{"compound": "m-hafnium oxide", "system": "strontium–titanium defect pair (SrHf–TiHf), charge -1, spin 1/2, about C1 symmetry, nucleus: Hf with 7 O at 1.98 to 2.31 Å, 2.2 Å from the atom with the most spin", "method": "HSE06", "remark": "this charge is never the stable one; the isotropic part lacks core polarization", "principal ¹⁷⁷Hf hyperfine value (smallest in size) [MHz]": -18.6, "principal ¹⁷⁷Hf hyperfine value (middle in size) [MHz]": -19.9, "principal ¹⁷⁷Hf hyperfine value (largest in size) [MHz]": -21.2}